First-principles data

Within rev-vdW-DF2, CuI adsorbed on Al-terminated θ-CuAl2(001) precovered with 19.2 H per nm² (1.46 nm² cell) (remark: this method missed its lab check on clean surfaces) is found to have an E_ads (negative if bound) of -3.35 eV and an adsorption energy penalty vs. the clean surface (positive = weaker binding) of -0.16 eV.
Within vdW-DF2, AlEt3 adsorbed on bare Cu(100) (coverage 0.99 per nm², intact) (remark: the same calculation in r2SCAN+rVV10 missed its lab check; counts from the monomer, though the vapour can be largely dimers) is found to have an adsorption energy E_ads (negative = exothermic) of -0.69 eV.
Within r2SCAN+rVV10//rev-vdW-DF2, the C₂H₄ adsorbate on Rh(100) (remark: the same calculation in rev-vdW-DF2 missed its lab check) is found to have an E_ads (negative if bound) of -1.67 eV and a formation energy (reference species: CH₄(g), H₂(g)) of 0.95 eV.
Within optB88-vdW//rev-vdW-DF2, the MoO₂Br₂ adsorbate on a tetragonal MoSi₂(112) slab with Si termination and a pre-existing Mo adlayer of 19.4 atoms nm⁻² (surface cell area 1.24 nm²) (remark: the same calculation in rev-vdW-DF2 missed its lab check on clean surfaces; the surface itself rearranges; an adsorbed state may be short-lived; it may split as it lands) is found to have an E_ads (negative if bound) of -7.51 eV.
PF₃ adsorbed on Si-terminated MnP-type RhSi(011) (axes b < a < c) precovered with 15.2 Si per nm² (surface cell area 1.58 nm²) was studied in r2SCAN+rVV10//rev-vdW-DF2 (remark: the same calculation in rev-vdW-DF2 missed its lab check on clean surfaces), where its E_ads (negative if bound) equals -0.37 eV.
Within RPBE-D3//r2SCAN+rVV10, BF3 adsorbed on bare wurtzite ZnO(10-10) (coverage 0.75 per nm², intact) (remark: not checked against measurements) is found to have an adsorption energy E_ads (negative = exothermic) of -1.49 eV.
Within rev-vdW-DF2, RuCl₂(CO)₃ on Ru/Si-terminated CsCl-type RuSi(110) precovered with 10.3 H atoms per square nanometre (surface cell area 0.97 nm²) (remark: this method missed its lab check on clean surfaces) is found to have an E_ads (negative if bound) of -2.21 eV and an adsorption energy penalty vs. the clean surface (positive = weaker binding) of 0.94 eV.
Co(acac)2 adsorbed on Co/Si-terminated CoSi(100) precovered with 20.5 Co per nm² (1.56 nm² cell, acac: acetylacetonate) was studied in optB88-vdW//rev-vdW-DF2 (remark: the same calculation in rev-vdW-DF2 missed its lab check on clean surfaces), where its E_ads (negative if bound) equals -3.82 eV and its adsorption energy penalty vs. the clean surface (positive = weaker binding) equals -0.79 eV.
Within RPBE-D3//r2SCAN+rVV10, hexafluoroacetylacetone (enol) adsorbed on a free monolayer of WS2 (molecular adsorption, coverage 0.72 nm⁻²) (remark: not checked against measurements) is found to have an adsorption energy E_ads (negative = exothermic) of -0.47 eV.
Within optB88-vdW//rev-vdW-DF2, BH3 adsorbed on Mo(321) precovered with 3.6 N(CH3)2 per nm² (1.11 nm² cell) (remark: the same calculation in rev-vdW-DF2 missed its lab check on clean surfaces) is found to have an E_ads (negative if bound) of -2.42 eV and an adsorption energy penalty vs. the clean surface (positive = weaker binding) of 0.22 eV.
Within HSE06-D3//r2SCAN+rVV10, NF₃ adsorbed on the clean β-Si₃N₄(0001) surface (molecular adsorption, coverage 0.67 nm⁻²) (remark: not checked against measurements; the surface is metastable, as it has a lower form; at best metastable, as a reacted form is lower in r2SCAN+rVV10) is found to have an adsorption energy E_ads (negative = exothermic) of -0.58 eV.
Within rev-vdW-DF2, CH3 adsorbed on Si-terminated IrSi(011) (axes b < a < c) precovered with 4.4 PF3 per nm² (1.57 nm² cell) (remark: this method missed its lab check on clean surfaces) is found to have an E_ads (negative if bound) of -2.45 eV and an adsorption energy penalty vs. the clean surface (positive = weaker binding) of 0.25 eV.
Within ωB97M-V//r2SCAN+rVV10, amorphous HfO₂ with 6.7 F per nm², with adsorbed MoCl₅ (molecular adsorption, coverage 0.84 nm⁻²) (remark: not checked against measurements; partly dissociated, with a bond stretched by over 18%; one small patch, and a learned potential made the glass; the surface is metastable, as it has a lower form; a bond of the surface opens) is found to have an adsorption energy E_ads (negative = exothermic) of -2.09 eV.
Within RPBE-D3//r2SCAN+rVV10, SiH2(NHtBu)2 adsorbed on Si(100)-(2×1), with one NH2 and one H on each dimer, and every NH2 on the same side of the row (molecular adsorption, coverage 0.42 nm⁻²) (remark: not checked against measurements) is found to have an adsorption energy E_ads (negative = exothermic) of -0.67 eV.
1,1,1,5,5,5-hexafluoro-4-hydroxypent-3-en-2-one on clean MgO(100) (molecular adsorption, coverage 0.71 nm⁻²) was studied in r2SCAN+rVV10 (remark: not checked against measurements; at best metastable, as a reacted form is lower in r2SCAN+rVV10; a bond of the surface opens), where its adsorption energy E_ads (negative = exothermic) equals -1.41 eV.
Within RPBE//rev-vdW-DF2, Zr(CH3)2Cp2 adsorbed on Si-terminated ZrSi2(021) (axes c < a < b) (remark: the same calculation in rev-vdW-DF2 missed its lab check) is found to have an E_ads (negative if bound) of 0.08 eV and a formation energy referenced to solid Zr and gas-phase CH₄ and H₂ of 12.68 eV.
Ni(iPr-dad)2 adsorbed on Al/Ni-terminated NiAl(110) precovered with 21.9 Ni per nm² (1.64 nm² cell, iPr-dad: 1,4-diisopropyl-1,4-diazabutadiene) was studied in optB88-vdW//rev-vdW-DF2 (remark: the same calculation in rev-vdW-DF2 missed its lab check on clean surfaces), where its E_ads (negative if bound) equals -2.92 eV.
IrH(CO)4 adsorbed on Ir(111) precovered with 7.8 O per nm² (1.03 nm² cell) was studied in rev-vdW-DF2 (remark: this method missed its lab check on clean surfaces; the layer rearranges into a higher form than its reference, and a lower one may exist; an adsorbed state may be short-lived), where its E_ads (negative if bound) equals -1.10 eV.
O₂(ads) on Ru(101̄5) at a preadsorbed TMM coverage of 2.2 nm⁻² (1.35 nm² cell, tmm: trimethylenemethane) was studied in rev-vdW-DF2 (remark: this method missed its lab check on clean surfaces; the layer rearranges into a lower form than its reference; an adsorbed state may be short-lived; it may split as it lands; the search may have missed a lower arrangement of the layer), where its E_ads (negative if bound) equals -3.00 eV.
Within rev-vdW-DF2//r2SCAN+rVV10, Si(OEt)4 adsorbed on fluorinated rutile TiO2(110), with 5.2 terminal F and 5.2 bridging F per nm² (molecular adsorption, coverage 0.87 nm⁻²) (remark: not checked against measurements; depends on the slab's thickness; the surface is metastable, as it has a lower form; a bond of the surface opens) is found to have an adsorption energy E_ads (negative = exothermic) of -1.54 eV.
CO on an otherwise clean Ni(100) surface (molecular adsorption, coverage 1.04 nm⁻²) was studied in RPBE (remark: the same calculation in r2SCAN+rVV10 missed its lab check), where its adsorption energy E_ads (negative = exothermic) equals -1.50 eV.
Within ωB97M-V//r2SCAN+rVV10, MoCl₅ on hydroxylated bixbyite Y₂O₃(111) with 3.1 bridging OH per nm² (molecular adsorption, coverage 0.52 nm⁻²) (remark: not checked against measurements; at best metastable, as a reacted form is lower in r2SCAN+rVV10; a bond of the surface opens) is found to have an adsorption energy E_ads (negative = exothermic) of -4.14 eV.
the SiH₄ adsorbate on a tetragonal WSi₂(112) slab with Si termination and a pre-existing Cl adlayer of 8.0 atoms nm⁻² (surface cell area 1.24 nm²) was studied in r2SCAN+rVV10//rev-vdW-DF2 (remark: the same calculation in rev-vdW-DF2 missed its lab check on clean surfaces; the surface itself rearranges; the layer rearranges into a lower form than its reference; may include a further rebuilding of the surface), where its E_ads (negative if bound) equals -0.24 eV and its adsorption energy penalty vs. the clean surface (positive = weaker binding) equals -0.01 eV.
Within optB88-vdW//rev-vdW-DF2, SiH₃Cl/Si-terminated Mo₃Si(110) with an Cl precoverage of 8.9 nm⁻² (surface cell area 1.35 nm²) (remark: the same calculation in rev-vdW-DF2 missed its lab check on clean surfaces) is found to have an E_ads (negative if bound) of -0.29 eV.
adsorbed SiBr₂ on Sc–Si-terminated ScSi(010) (lattice constants ordered c < a < b) was studied in rev-vdW-DF2 (remark: this method missed its lab check), where its E_ads (negative if bound) equals -3.42 eV and its ΔE_f (vs. HBr(g), SiH₄(g), H₂(g)) equals -3.64 eV.
Within rev-vdW-DF2//r2SCAN+rVV10, O₃ adsorbed on H-terminated diamond(111) (one H per surface C) (molecular adsorption, coverage 1.14 nm⁻²) (remark: not checked against measurements; the gap nearly closes, so it's sensitive to the cell and method) is found to have an adsorption energy E_ads (negative = exothermic) of -0.57 eV.
Br-precovered (8.8 atoms/nm²), Si-terminated C54-TiSi₂(111) with adsorbed SiH₃CH₃ (surface cell area 1.36 nm²) was studied in r2SCAN+rVV10//rev-vdW-DF2 (remark: the same calculation in rev-vdW-DF2 missed its lab check on clean surfaces; the surface itself rearranges; an adsorbed state may be short-lived; the layer has a lower arrangement that the search missed; the search may have missed a lower arrangement of the layer; may include a further rebuilding of the surface; the layer is metastable), where its E_ads (negative if bound) equals -0.27 eV.
Within r2SCAN+rVV10, SiH2(NEt2)2 adsorbed on 4H-SiC(0001), with one H on each top Si atom (molecular adsorption, coverage 0.64 nm⁻²) (remark: not checked against measurements) is found to have an adsorption energy E_ads (negative = exothermic) of -0.50 eV.
Zr(NEtMe)4 adsorbed on Ge(100)-(2×1), with one H on each dimer atom (molecular adsorption, coverage 0.39 nm⁻²) was studied in rev-vdW-DF2//r2SCAN+rVV10 (remark: not checked against measurements), where its adsorption energy E_ads (negative = exothermic) equals -0.64 eV.
Co(EtCp)2 adsorbed on Si-terminated CoSi2(111) precovered with 6.1 Co per nm² (surface cell area 1.49 nm²) was studied in optB88-vdW//rev-vdW-DF2 (remark: the same calculation in rev-vdW-DF2 missed its lab check on clean surfaces), where its E_ads (negative if bound) equals -2.09 eV.
Within r2SCAN+rVV10//rev-vdW-DF2, SiH₃CH₃ on Ni/Si-terminated NiSi(111) + 0.6 iPr-dad/nm² precoverage (1.54 nm² cell, iPr-dad: 1,4-diisopropyl-1,4-diazabutadiene) (remark: the same calculation in rev-vdW-DF2 missed its lab check on clean surfaces; an adsorbed state may be short-lived) is found to have an E_ads (negative if bound) of -0.39 eV.
Within rev-vdW-DF2, the Si-terminated HfSi(210) slab with SiBr₃I adsorbed (bulk axes b < c < a) (remark: this method missed its lab check; an adsorbate has partly split; a pose with a barely broken bond is lower; some starts fell apart, so it may be short-lived) is found to have an E_ads (negative if bound) of -2.50 eV and a formation energy w.r.t. HBr(g) + SiH₄(g) + HI(g) + H₂(g) of -5.40 eV.